First-principles data

Q: What does PBEsol ΔSCF on r2SCAN+rVV10 geometries give for a surface Ru atom (bonded to H and 9 Ru; 1.2 Å below the adsorbate-free surface's top heavy atom; one of 2 alike) beside intact adsorbed Hf(MeCp)2Me(OMe) on Ru(0001)-(2×2) with 0.25 ML of O in hcp sites (coverage 0.57 per nm²) (remark: its lab check passed, but had no case like this; at best metastable, as a reacted form is lower)?
A: The core-level Ru 3d5/2 binding energy (from the Fermi level, calibrated to one measured line) is 279.58 eV and the core-level Ru 3d5/2 binding-energy shift (relative to the substrate's own line) is -0.42 eV.